DFT results

cubic Ca$_4$Ir$_6$O$_{19}$ (I23) by r2SCAN -> modulus of elasticity in shear 35 GPa, E 93 GPa
hexagonal Nb$_3$AlC$_2$ (P6$_3$/mmc) by PBEsol -> modulus of elasticity in shear 148 GPa, E 361 GPa
V4As3 (C2/m) by PBEsol -> modulus of elasticity in shear 87 GPa, E 224 GPa
tetragonal Sc$_2$Ir$_5$GaB$_2$ (P4/mbm) by r2SCAN -> modulus of elasticity in shear 123 GPa, E 316 GPa